Computed values

r2SCAN+D3(BJ) run on BiSb3Te6 (P1), neutral Te vacancy (site 2 of 6), 30-atom cell, from the pure elements finished: formation energy = 1.60 eV